Relaxed structures from a DFT study of Ge on Au's site at the 1/2⟨110⟩ 60° dislocation in Au (Fm-3m)

They can include metastable forms and reference structures, such as a clean host or a free molecule. Learned potentials proposed many of the starting structures, and made any amorphous part.

The defect in the dipole's cell (Au629Ge), relaxed in PBEsol with the first 426 atoms held:
630
Lattice="43.9403 0 -0.7218 1.2405 28.2963 0.7132 0 0 8.6613" pbc="T T T"
Au 30.898 0.944 -0.379
Au 36.045 0.956 -0.277
Au 27.482 3.318 -0.309
Au 32.586 3.256 -0.284
Au 22.343 3.484 -0.265
Au 42.462 10.467 -0.264
Au 44.093 12.923 -0.321
Au 37.706 3.279 -0.156
Au 29.203 5.614 -0.243
Au 34.266 5.583 -0.192
Au 24.117 5.735 -0.234
Au 30.933 7.942 -0.177
Au 25.957 8.037 -0.189
Au 40.888 8.031 -0.162
Au 37.557 10.347 -0.157
Au 39.202 12.779 -0.186
Au 40.848 15.215 -0.201
Au 42.473 17.647 -0.219
Au 41.219 1.049 -0.068
Au 39.33 5.637 -0.109
Au 35.922 7.942 -0.146
Au 32.637 10.303 -0.128
Au 27.719 10.375 -0.126
Au 29.42 12.727 -0.066
Au 34.316 12.698 -0.105
Au 35.974 15.122 -0.09
Au 37.597 17.567 -0.061
Au 42.842 3.41 -0.025
Au 31.095 15.093 -0.016
Au 32.749 17.485 0.031
Au 39.181 20.022 -0.03
Au 34.386 19.933 0.081
Au 32.21 22.332 0.143
Au 37.485 22.38 0.122
Au 33.931 24.628 0.185
Au 3.418 10.666 0.269
Au 39.146 24.696 0.317
Au 30.442 26.945 0.264
Au 35.608 26.94 0.29
Au 1.867 8.208 0.388
Au 1.799 15.387 0.369
Au 40.818 26.998 0.543
Au 42.774 22.468 0.58
Au 0.494 5.775 0.713
Au 44.384 24.811 0.692
Au 2.457 1.239 0.805
Au 4.097 3.591 0.917
Au 33.466 0.942 1.093
Au 28.332 0.979 1.065
Au 7.662 1.351 1.085
Au 30.035 3.273 1.136
Au 35.143 3.259 1.212
Au 24.919 3.391 1.15
Au 19.751 3.582 1.217
Au 31.735 5.588 1.218
Au 26.666 5.664 1.198
Au 21.545 5.822 1.233
Au 5.761 5.899 1.224
Au 43.357 8.107 1.224
Au 40.011 10.398 1.245
Au 41.647 12.837 1.196
Au 43.294 15.285 1.17
Au 38.634 0.983 1.28
Au 9.334 3.659 1.262
Au 14.542 3.7 1.284
Au 36.798 5.597 1.295
Au 16.305 5.97 1.303
Au 33.429 7.931 1.283
Au 28.44 7.978 1.257
Au 38.409 7.977 1.301
Au 23.492 8.119 1.263
Au 18.646 8.322 1.307
Au 30.175 10.324 1.317
Au 35.1 10.313 1.308
Au 36.76 12.731 1.304
Au 38.409 15.168 1.304
Au 40.026 17.601 1.315
Au 41.597 20.023 1.274
Au 43.805 1.14 1.448
Au 40.27 3.332 1.357
Au 41.872 5.698 1.374
Au 11.007 5.981 1.366
Au 9.122 8.33 1.445
Au 13.89 8.419 1.369
Au 31.869 12.694 1.362
Au 33.537 15.089 1.395
Au 35.174 17.517 1.433
Au 10.721 10.801 1.496
Au 36.775 19.988 1.486
Au 4.005 22.616 1.545
Au 2.067 27.171 1.468
Au 5.866 10.718 1.619
Au 7.485 13.149 1.627
Au 9.132 15.587 1.625
Au 32.012 19.907 1.557
Au 7.477 20.34 1.625
Au 34.857 22.341 1.558
Au 31.326 24.63 1.641
Au 5.604 24.982 1.56
Au 7.237 27.334 1.633
Au 4.296 8.295 1.67
Au 4.246 15.476 1.737
Au 5.88 17.917 1.686
Au 2.531 20.204 1.712
Au 40.108 22.419 1.679
Au 36.535 24.66 1.654
Au 33.023 26.926 1.703
Au 0.971 10.565 1.813
Au 2.598 13.026 1.765
Au 0.98 17.745 1.847
Au 38.207 26.967 1.826
Au 41.772 24.726 1.986
Au 43.414 27.073 2.108
Au 1.488 3.501 2.22
Au 3.093 5.848 2.314
Au 5.052 1.319 2.366
Au 30.898 0.944 2.508
Au 36.045 0.956 2.61
Au 10.262 1.38 2.627
Au 27.482 3.318 2.578
Au 32.586 3.256 2.603
Au 22.343 3.484 2.622
Au 6.723 3.623 2.591
Au 29.203 5.614 2.644
Au 42.462 10.467 2.623
Au 44.093 12.923 2.566
Au 44.024 20.101 2.555
Au 37.706 3.279 2.731
Au 11.938 3.695 2.737
Au 17.148 3.66 2.698
Au 34.266 5.583 2.695
Au 24.117 5.735 2.653
Au 18.942 5.908 2.709
Au 30.933 7.942 2.711
Au 35.922 7.942 2.741
Au 25.957 8.037 2.698
Au 40.888 8.031 2.725
Au 21.054 8.219 2.725
Au 37.557 10.347 2.73
Au 39.202 12.779 2.701
Au 40.848 15.215 2.687
Au 42.473 17.647 2.668
Au 41.219 1.049 2.819
Au 39.33 5.637 2.779
Au 8.383 5.939 2.796
Au 13.651 5.997 2.784
Au 11.514 8.386 2.846
Au 16.263 8.397 2.781
Au 32.637 10.303 2.759
Au 27.719 10.375 2.761
Au 29.42 12.727 2.821
Au 34.316 12.698 2.782
Au 35.974 15.122 2.797
Au 37.597 17.567 2.826
Au 42.842 3.41 2.863
Au 13.146 10.839 2.897
Au 31.095 15.093 2.871
Au 32.749 17.485 2.918
Au 39.181 20.022 2.857
Au 1.439 22.538 2.922
Au 3.031 24.902 2.941
Au 6.713 8.3 2.967
Au 8.297 10.752 2.992
Au 9.92 13.196 3.019
Au 34.386 19.933 2.969
Au 32.21 22.332 3.03
Au 37.485 22.38 3.009
Au 6.548 22.679 3.028
Au 4.653 27.264 2.984
Au 5.044 13.1 3.134
Au 6.69 15.538 3.118
Au 8.333 17.971 3.086
Au 4.998 20.283 3.091
Au 33.931 24.628 3.072
Au 8.168 25.039 3.072
Au 3.418 10.666 3.156
Au 3.428 17.845 3.199
Au 39.146 24.696 3.204
Au 30.442 26.945 3.151
Au 35.608 26.94 3.177
Au 9.827 27.364 3.191
Au 1.867 8.208 3.275
Au 1.799 15.387 3.256
Au 40.818 26.998 3.43
Au 42.774 22.468 3.467
Au 0.494 5.775 3.6
Au 44.384 24.811 3.579
Au 2.457 1.239 3.692
Au 4.097 3.591 3.804
Au 33.466 0.942 3.98
Au 28.332 0.979 3.952
Au 7.662 1.351 3.972
Au 30.035 3.273 4.023
Au 24.919 3.391 4.037
Au 35.143 3.259 4.099
Au 19.751 3.582 4.104
Au 9.334 3.659 4.149
Au 31.735 5.588 4.105
Au 26.666 5.664 4.085
Au 21.545 5.822 4.12
Au 5.761 5.899 4.111
Au 28.44 7.978 4.144
Au 43.357 8.107 4.111
Au 40.011 10.398 4.132
Au 41.647 12.837 4.083
Au 43.294 15.285 4.057
Au 38.634 0.983 4.167
Au 40.27 3.332 4.244
Au 14.542 3.7 4.171
Au 36.798 5.597 4.182
Au 16.305 5.97 4.191
Au 33.429 7.931 4.17
Au 38.409 7.977 4.188
Au 23.492 8.119 4.15
Au 18.646 8.322 4.194
Au 30.175 10.324 4.204
Au 35.1 10.313 4.195
Au 31.869 12.694 4.249
Au 36.76 12.731 4.191
Au 38.409 15.168 4.191
Au 40.026 17.601 4.202
Au 41.597 20.023 4.161
Au 43.805 1.14 4.335
Au 41.872 5.698 4.261
Au 11.007 5.981 4.253
Au 9.122 8.33 4.332
Au 13.89 8.419 4.257
Au 33.537 15.089 4.282
Au 35.174 17.517 4.32
Au 10.721 10.801 4.383
Au 32.012 19.907 4.444
Au 36.775 19.988 4.373
Au 34.857 22.341 4.445
Au 4.005 22.616 4.433
Au 5.604 24.982 4.447
Au 2.067 27.171 4.355
Au 5.866 10.718 4.506
Au 7.485 13.149 4.514
Au 9.132 15.587 4.512
Au 7.477 20.34 4.512
Au 31.326 24.63 4.528
Au 36.535 24.66 4.541
Au 7.237 27.334 4.52
Au 4.296 8.295 4.557
Au 4.246 15.476 4.624
Au 5.88 17.917 4.573
Au 2.531 20.204 4.599
Au 40.108 22.419 4.566
Au 33.023 26.926 4.59
Au 0.971 10.565 4.7
Au 2.598 13.026 4.652
Au 0.98 17.745 4.734
Au 38.207 26.968 4.713
Au 41.772 24.726 4.873
Au 43.414 27.073 4.996
Au 1.488 3.501 5.107
Au 3.093 5.848 5.201
Au 5.052 1.319 5.253
Au 30.898 0.944 5.395
Au 44.024 20.101 5.442
Au 36.045 0.956 5.497
Au 10.262 1.38 5.514
Au 27.482 3.318 5.465
Au 32.586 3.256 5.49
Au 22.343 3.484 5.51
Au 6.723 3.623 5.478
Au 29.203 5.614 5.531
Au 24.117 5.735 5.54
Au 42.462 10.467 5.51
Au 44.093 12.923 5.453
Au 37.706 3.279 5.618
Au 11.938 3.695 5.624
Au 17.148 3.66 5.586
Au 34.266 5.583 5.582
Au 18.942 5.908 5.596
Au 30.933 7.942 5.598
Au 35.922 7.942 5.628
Au 25.957 8.037 5.586
Au 40.888 8.031 5.612
Au 21.054 8.219 5.612
Au 32.637 10.303 5.647
Au 37.557 10.347 5.617
Au 27.719 10.375 5.648
Au 39.202 12.779 5.588
Au 40.848 15.215 5.574
Au 42.473 17.647 5.555
Au 41.219 1.049 5.706
Au 39.33 5.637 5.666
Au 8.383 5.94 5.683
Au 13.651 5.997 5.671
Au 11.514 8.386 5.733
Au 16.263 8.397 5.668
Au 29.42 12.727 5.709
Au 34.316 12.698 5.669
Au 35.974 15.122 5.685
Au 37.597 17.567 5.713
Au 39.181 20.022 5.744
Au 42.842 3.41 5.75
Au 13.145 10.839 5.784
Au 31.095 15.093 5.758
Au 32.749 17.485 5.805
Au 1.439 22.538 5.809
Au 3.031 24.902 5.828
Au 6.713 8.3 5.855
Au 8.297 10.752 5.879
Au 9.92 13.196 5.906
Au 34.386 19.933 5.856
Au 32.21 22.332 5.917
Au 37.485 22.38 5.896
Au 6.548 22.679 5.916
Au 4.653 27.264 5.871
Au 3.418 10.666 6.043
Au 5.044 13.1 6.021
Au 6.69 15.538 6.005
Au 8.333 17.971 5.973
Au 4.998 20.283 5.978
Au 33.931 24.628 5.959
Au 8.168 25.039 5.959
Au 30.442 26.945 6.038
Au 1.799 15.387 6.143
Au 3.428 17.845 6.086
Au 39.146 24.696 6.091
Au 35.608 26.94 6.064
Au 9.827 27.364 6.078
Au 1.867 8.208 6.162
Au 40.818 26.998 6.317
Au 42.774 22.468 6.354
Au 0.494 5.775 6.487
Au 44.384 24.811 6.466
Au 2.457 1.239 6.579
Au 4.097 3.591 6.692
Au 28.332 0.979 6.839
Au 33.466 0.942 6.867
Au 7.662 1.351 6.859
Au 30.035 3.273 6.91
Au 24.919 3.391 6.925
Au 43.294 15.285 6.944
Au 35.143 3.259 6.987
Au 19.751 3.582 6.991
Au 9.334 3.659 7.037
Au 31.735 5.588 6.992
Au 26.666 5.664 6.973
Au 21.545 5.822 7.007
Au 5.761 5.899 6.998
Au 28.44 7.978 7.031
Au 23.492 8.119 7.038
Au 43.357 8.107 6.999
Au 40.011 10.398 7.019
Au 41.647 12.837 6.971
Au 41.597 20.023 7.048
Au 38.634 0.983 7.053
Au 40.27 3.332 7.131
Au 14.542 3.7 7.058
Au 36.798 5.597 7.069
Au 41.872 5.698 7.149
Au 11.007 5.981 7.14
Au 16.305 5.97 7.078
Au 33.429 7.931 7.057
Au 38.409 7.977 7.075
Au 18.646 8.322 7.081
Au 13.89 8.419 7.144
Au 30.175 10.324 7.091
Au 35.1 10.313 7.083
Au 31.869 12.694 7.136
Au 36.76 12.731 7.079
Au 38.409 15.168 7.079
Au 40.026 17.601 7.09
Au 43.805 1.14 7.223
Au 9.122 8.33 7.219
Au 33.537 15.089 7.17
Au 35.174 17.517 7.208
Au 2.067 27.171 7.242
Au 10.721 10.801 7.27
Au 32.012 19.907 7.332
Au 36.775 19.988 7.26
Au 34.857 22.341 7.333
Au 4.005 22.616 7.32
Au 5.604 24.982 7.334
Au 4.296 8.295 7.444
Au 5.866 10.718 7.393
Au 7.485 13.149 7.402
Au 9.132 15.587 7.399
Au 7.477 20.34 7.399
Au 31.326 24.63 7.415
Au 36.535 24.66 7.429
Au 7.237 27.334 7.407
Au 2.598 13.026 7.539
Au 4.246 15.476 7.511
Au 5.88 17.917 7.461
Au 2.531 20.204 7.486
Au 40.108 22.419 7.454
Au 33.023 26.926 7.478
Au 0.971 10.565 7.586
Au 0.98 17.745 7.621
Au 38.207 26.967 7.601
Au 41.772 24.726 7.76
Au 43.414 27.073 7.883
Au 1.488 3.502 7.994
Au 5.052 1.319 8.14
Au 3.093 5.848 8.088
Au 44.024 20.101 8.33
Au 10.262 1.38 8.401
Au 6.723 3.623 8.365
Au 11.938 3.695 8.511
Au 17.148 3.66 8.472
Au 18.942 5.908 8.483
Au 21.054 8.219 8.499
Au 8.383 5.939 8.569
Au 13.651 5.997 8.558
Au 11.514 8.386 8.62
Au 16.263 8.397 8.555
Au 6.713 8.3 8.741
Au 13.146 10.839 8.671
Au 1.439 22.538 8.695
Au 3.031 24.902 8.715
Au 8.297 10.752 8.766
Au 9.92 13.196 8.793
Au 6.548 22.679 8.802
Au 8.168 25.039 8.846
Au 4.653 27.264 8.757
Au 5.044 13.1 8.908
Au 6.69 15.538 8.892
Au 8.333 17.971 8.86
Au 4.998 20.283 8.865
Au 3.428 17.845 8.973
Au 9.827 27.364 8.965
Au 25.766 1.052 -0.358
Au 20.599 1.248 -0.285
Au 24.541 12.892 -0.037
Au 26.216 15.23 0.033
Au 21.352 15.448 0.072
Au 27.897 17.571 0.099
Au 23.051 17.787 0.142
Au 29.636 19.939 0.146
Au 24.836 20.128 0.203
Ge 19.932 20.316 0.231
Au 26.928 22.434 0.22
Au 28.721 24.678 0.229
Au 21.778 22.624 0.28
Au 23.544 24.874 0.305
Au 25.282 27.106 0.326
Au 18.397 25.019 0.355
Au 20.111 27.297 0.404
Au 23.184 1.144 1.118
Au 18.013 1.336 1.197
Au 12.848 1.4 1.221
Au 25.275 10.453 1.323
Au 20.419 10.668 1.357
Au 15.573 10.831 1.417
Au 26.977 12.796 1.391
Au 22.109 13.005 1.424
Au 12.356 13.235 1.533
Au 17.24 13.197 1.471
Au 28.653 15.142 1.454
Au 23.785 15.34 1.496
Au 18.917 15.546 1.529
Au 30.321 17.502 1.511
Au 14.023 15.635 1.564
Au 25.475 17.678 1.568
Au 20.614 17.901 1.591
Au 10.789 18.009 1.619
Au 15.717 18.009 1.605
Au 27.249 20.021 1.62
Au 12.456 20.395 1.639
Au 29.557 22.365 1.625
Au 9.08 22.724 1.625
Au 22.387 20.228 1.661
Au 17.455 20.357 1.664
Au 24.331 22.523 1.697
Au 14.145 22.741 1.705
Au 19.216 22.676 1.737
Au 26.122 24.763 1.713
Au 10.732 25.064 1.706
Au 27.86 27.007 1.734
Au 20.955 24.954 1.783
Au 15.843 25.06 1.792
Au 22.69 27.202 1.81
Au 12.407 27.382 1.827
Au 17.542 27.358 1.866
Au 25.762 1.049 2.53
Au 20.599 1.246 2.602
Au 15.429 1.39 2.663
Au 22.843 10.555 2.778
Au 17.997 10.771 2.828
Au 24.541 12.893 2.849
Au 19.677 13.114 2.889
Au 14.798 13.239 2.943
Au 26.216 15.231 2.92
Au 21.355 15.448 2.959
Au 11.576 15.625 3.033
Au 16.473 15.61 2.989
Au 27.896 17.572 2.986
Au 23.049 17.791 3.028
Au 18.173 17.964 3.047
Au 29.64 19.939 3.031
Au 13.252 18.024 3.051
Au 24.842 20.127 3.093
Au 19.929 20.302 3.11
Au 9.961 20.379 3.067
Au 14.945 20.389 3.102
Au 26.924 22.433 3.106
Au 11.612 22.742 3.113
Au 28.72 24.678 3.117
Au 21.759 22.605 3.17
Au 16.675 22.72 3.17
Au 23.529 24.86 3.194
Au 18.389 25.027 3.249
Au 13.29 25.07 3.206
Au 25.273 27.099 3.214
Au 20.11 27.294 3.291
Au 14.976 27.385 3.306
Au 23.183 1.143 4.005
Au 18.013 1.335 4.084
Au 12.848 1.401 4.108
Au 25.275 10.453 4.21
Au 20.419 10.668 4.243
Au 15.572 10.832 4.304
Au 26.977 12.796 4.278
Au 22.111 12.996 4.311
Au 28.653 15.142 4.341
Au 12.357 13.235 4.42
Au 17.239 13.199 4.358
Au 23.785 15.34 4.382
Au 18.917 15.546 4.417
Au 30.322 17.503 4.398
Au 14.024 15.636 4.45
Au 25.473 17.679 4.454
Au 20.621 17.888 4.485
Au 10.79 18.008 4.506
Au 15.716 18.011 4.493
Au 27.258 20.022 4.507
Au 12.445 20.395 4.527
Au 29.554 22.364 4.512
Au 9.08 22.723 4.512
Au 22.396 20.22 4.554
Au 17.443 20.362 4.554
Au 24.324 22.519 4.584
Au 14.144 22.74 4.593
Au 19.207 22.674 4.624
Au 26.116 24.761 4.6
Au 10.732 25.063 4.593
Au 27.858 27.005 4.621
Au 20.951 24.95 4.67
Au 15.841 25.058 4.68
Au 22.687 27.199 4.697
Au 12.407 27.382 4.714
Au 17.537 27.365 4.756
Au 25.761 1.049 5.416
Au 20.598 1.246 5.488
Au 15.429 1.389 5.553
Au 22.843 10.553 5.667
Au 17.996 10.77 5.715
Au 24.541 12.893 5.736
Au 19.676 13.111 5.776
Au 14.797 13.238 5.83
Au 26.216 15.231 5.807
Au 21.356 15.44 5.839
Au 11.575 15.625 5.92
Au 16.472 15.611 5.877
Au 27.897 17.572 5.872
Au 23.052 17.788 5.918
Au 13.252 18.024 5.939
Au 18.173 17.966 5.933
Au 29.639 19.939 5.922
Au 24.842 20.125 5.976
Au 19.926 20.3 6.014
Au 9.96 20.379 5.959
Au 14.944 20.389 5.983
Au 26.924 22.432 5.994
Au 11.613 22.742 6
Au 28.72 24.677 6.003
Au 21.758 22.605 6.054
Au 16.676 22.72 6.06
Au 23.526 24.86 6.081
Au 18.392 25.02 6.13
Au 13.29 25.07 6.094
Au 25.272 27.098 6.1
Au 20.108 27.293 6.178
Au 14.975 27.385 6.193
Au 23.183 1.143 6.892
Au 18.012 1.335 6.971
Au 12.848 1.4 6.995
Au 25.275 10.454 7.097
Au 20.419 10.667 7.13
Au 15.572 10.831 7.191
Au 26.976 12.796 7.165
Au 22.109 13.003 7.199
Au 17.238 13.197 7.245
Au 28.653 15.142 7.228
Au 12.356 13.235 7.307
Au 23.784 15.338 7.27
Au 18.915 15.543 7.305
Au 14.023 15.636 7.337
Au 30.322 17.502 7.285
Au 25.475 17.676 7.343
Au 20.619 17.877 7.368
Au 10.789 18.009 7.393
Au 15.715 18.01 7.381
Au 27.25 20.021 7.395
Au 22.383 20.225 7.448
Au 12.456 20.395 7.414
Au 17.444 20.358 7.442
Au 29.557 22.364 7.399
Au 9.081 22.724 7.399
Au 24.33 22.523 7.47
Au 14.145 22.74 7.48
Au 19.224 22.657 7.52
Au 26.122 24.763 7.485
Au 10.732 25.064 7.48
Au 27.86 27.007 7.507
Au 20.952 24.954 7.558
Au 15.842 25.059 7.568
Au 22.687 27.203 7.584
Au 12.407 27.382 7.601
Au 17.542 27.355 7.641
Au 15.43 1.387 8.438
Au 22.842 10.556 8.553
Au 17.996 10.769 8.602
Au 19.676 13.111 8.663
Au 14.795 13.234 8.717
Au 11.575 15.625 8.806
Au 16.467 15.601 8.764
Au 13.251 18.022 8.826
Au 18.172 17.961 8.82
Au 9.964 20.379 8.844
Au 14.953 20.388 8.875
Au 11.613 22.742 8.887
Au 16.678 22.721 8.947
Au 13.29 25.07 8.981
Au 14.976 27.386 9.079

The defect in the perfect supercell (Au242Ge), relaxed in PBEsol with the first 39 atoms held:
243
Lattice="22.5026 0 1.4436 12.5015 21.2157 1.4436 0 0 8.6613" pbc="T T T"
Au 7.501 7.072 1.444
Au 9.168 9.429 1.444
Au 8.334 4.715 2.887
Au 10.001 7.072 2.887
Au 6.667 9.429 2.887
Au 11.668 9.429 2.887
Au 18.336 11.787 2.887
Au 23.336 11.787 2.887
Au 20.002 14.144 2.887
Au 21.669 16.501 2.887
Au 7.501 7.072 4.331
Au 9.168 9.429 4.331
Au 20.836 11.787 4.331
Au 25.836 11.787 4.331
Au 22.503 14.144 4.331
Au 8.334 4.715 5.774
Au 10.001 7.072 5.774
Au 6.667 9.429 5.774
Au 11.668 9.429 5.774
Au 18.336 11.787 5.774
Au 23.336 11.787 5.774
Au 20.002 14.144 5.774
Au 21.669 16.501 5.774
Au 7.501 7.072 7.218
Au 9.168 9.429 7.218
Au 20.836 11.787 7.218
Au 25.836 11.787 7.218
Au 22.503 14.144 7.218
Au 8.334 4.715 8.661
Au 10.001 7.072 8.661
Au 6.667 9.429 8.661
Au 11.668 9.429 8.661
Au 18.336 11.787 8.661
Au 23.336 11.787 8.661
Au 20.002 14.144 8.661
Au 21.669 16.501 8.661
Au 20.836 11.787 10.105
Au 25.836 11.787 10.105
Au 22.503 14.144 10.105
Au 2.511 -0.001 1.446
Au 7.503 0.001 1.438
Au 12.5 0.001 1.446
Au 17.499 0.001 1.448
Au 4.165 2.356 1.441
Au 9.165 2.358 1.444
Au 14.166 2.357 1.444
Au 19.168 2.35 1.437
Au 5.832 4.714 1.442
Au 10.833 4.715 1.444
Au 15.835 4.714 1.442
Au 12.502 7.072 1.443
Au 17.503 7.072 1.441
Au 14.169 9.427 1.441
Au 10.833 11.786 1.445
Au 15.835 11.788 1.441
Au 12.5 14.144 1.443
Au 14.167 16.503 1.443
Au 5.016 0 2.884
Au 9.997 0.001 2.886
Au 14.99 0.002 2.895
Au 1.664 2.353 2.883
Au 6.665 2.358 2.886
Au 11.665 2.357 2.888
Au 16.666 2.359 2.886
Au 21.666 2.353 2.883
Au 3.33 4.713 2.884
Au 13.333 4.713 2.886
Au 18.333 4.721 2.885
Au 23.333 4.711 2.884
Au 5 7.071 2.886
Au 15.001 7.072 2.886
Au 20.002 7.072 2.884
Au 25.002 7.071 2.885
Au 16.668 9.432 2.882
Au 21.669 9.43 2.886
Au 26.67 9.429 2.887
Au 8.334 11.787 2.889
Au 13.335 11.783 2.884
Au 28.337 11.788 2.888
Au 10 14.143 2.889
Au 15.003 14.144 2.885
Au 25.003 14.146 2.888
Au 30.004 14.145 2.889
Au 11.671 16.493 2.892
Au 16.669 16.504 2.885
Au 26.671 16.503 2.889
Au 31.671 16.501 2.888
Au 13.336 18.858 2.884
Au 18.338 18.859 2.885
Au 23.338 18.858 2.888
Au 28.34 18.86 2.889
Au 33.337 18.858 2.886
Au 2.512 -0.001 4.321
Au 7.505 0 4.331
Au 12.486 0.001 4.333
Au 17.502 0.009 4.334
Au 4.164 2.357 4.329
Au 9.165 2.357 4.33
Au 14.165 2.359 4.331
Au 19.164 2.358 4.325
Au 5.833 4.714 4.329
Au 10.834 4.714 4.331
Au 15.832 4.715 4.329
Au 20.833 4.713 4.326
Au 12.501 7.071 4.33
Au 17.498 7.082 4.329
Au 22.502 7.07 4.328
Au 14.168 9.43 4.33
Au 19.169 9.43 4.329
Au 24.169 9.429 4.329
Au 10.834 11.786 4.331
Au 15.835 11.786 4.33
Au 12.505 14.134 4.33
Au 17.502 14.145 4.33
Au 27.504 14.145 4.332
Au 14.171 16.502 4.33
Au 19.169 16.502 4.33
Au 24.171 16.502 4.332
Au 29.173 16.505 4.333
Au 15.838 18.858 4.328
Au 20.838 18.859 4.33
Au 25.839 18.86 4.332
Au 30.838 18.86 4.335
Au 12.502 21.208 4.324
Au 32.503 21.212 4.315
Au 0.003 0.002 5.767
Au 5.002 0 5.771
Au 9.999 0 5.779
Au 14.992 0.002 5.77
Au 20.003 0.005 5.784
Au 1.663 2.358 5.771
Au 6.666 2.358 5.773
Au 11.665 2.357 5.775
Au 16.667 2.359 5.774
Au 21.668 2.357 5.767
Au 3.332 4.714 5.772
Au 13.334 4.713 5.774
Au 18.332 4.723 5.767
Au 23.333 4.712 5.77
Au 5 7.071 5.773
Au 15 7.072 5.774
Au 20.003 7.072 5.771
Au 25.002 7.071 5.772
Au 16.668 9.433 5.776
Au 21.669 9.429 5.772
Au 26.67 9.429 5.774
Au 8.334 11.787 5.775
Au 13.335 11.784 5.778
Au 28.336 11.788 5.775
Au 10.001 14.145 5.776
Au 15.002 14.144 5.774
Au 25.004 14.145 5.775
Au 30.004 14.146 5.776
Au 11.67 16.496 5.773
Au 16.67 16.503 5.774
Au 26.673 16.503 5.776
Au 31.673 16.504 5.777
Au 13.337 18.858 5.772
Au 18.338 18.859 5.772
Au 23.338 18.858 5.775
Au 28.34 18.864 5.777
Au 33.341 18.859 5.776
Au 2.501 0.003 7.212
Au 7.498 0 7.218
Au 12.503 0 7.22
Au 17.501 0.003 7.221
Au 4.166 2.357 7.215
Au 9.165 2.357 7.218
Au 14.166 2.356 7.219
Au 19.17 2.359 7.215
Au 5.833 4.714 7.217
Au 10.833 4.714 7.218
Au 15.836 4.714 7.216
Au 20.835 4.716 7.215
Au 12.501 7.071 7.218
Au 17.503 7.073 7.216
Au 22.503 7.072 7.215
Au 14.169 9.428 7.219
Au 19.171 9.43 7.215
Au 24.169 9.429 7.217
Au 10.834 11.786 7.218
Au 15.834 11.79 7.219
Au 12.501 14.145 7.218
Au 17.502 14.145 7.217
Au 27.504 14.146 7.22
Au 14.168 16.503 7.217
Au 19.17 16.501 7.217
Au 24.171 16.503 7.218
Au 29.173 16.506 7.219
Au 15.838 18.86 7.216
Au 20.838 18.858 7.217
Au 25.838 18.861 7.219
Au 30.84 18.864 7.22
Au 0.002 -0.001 8.656
Au 4.998 0 8.658
Au 10.004 0 8.661
Au 15.001 -0.002 8.665
Ge 20.003 0 8.658
Au 1.665 2.354 8.657
Au 6.666 2.358 8.661
Au 11.664 2.358 8.662
Au 16.666 2.356 8.66
Au 21.665 2.35 8.657
Au 3.331 4.712 8.659
Au 13.334 4.714 8.661
Au 18.337 4.714 8.659
Au 23.339 4.719 8.658
Au 5 7.07 8.661
Au 15.003 7.071 8.66
Au 20.004 7.073 8.659
Au 25.005 7.076 8.66
Au 16.671 9.429 8.659
Au 21.67 9.43 8.66
Au 26.671 9.431 8.661
Au 8.334 11.786 8.662
Au 13.333 11.787 8.662
Au 28.338 11.788 8.661
Au 10 14.143 8.662
Au 15 14.146 8.661
Au 25.003 14.147 8.662
Au 30.004 14.146 8.662
Au 11.667 16.503 8.661
Au 16.669 16.502 8.66
Au 26.672 16.505 8.662
Au 31.671 16.506 8.665
Au 13.336 18.862 8.659
Au 18.339 18.858 8.66
Au 23.337 18.858 8.662
Au 28.339 18.863 8.664
Au 33.338 18.867 8.663
Au 20.835 4.712 10.099
Au 22.502 7.071 10.103
Au 19.169 9.43 10.103
Au 24.169 9.429 10.104
Au 17.502 14.145 10.104
Au 27.501 14.142 10.106
Au 19.17 16.502 10.104
Au 24.17 16.502 10.106
Au 29.167 16.498 10.107
Au 15.837 18.86 10.102
Au 20.838 18.859 10.104
Au 25.837 18.86 10.107
Au 30.842 18.867 10.108
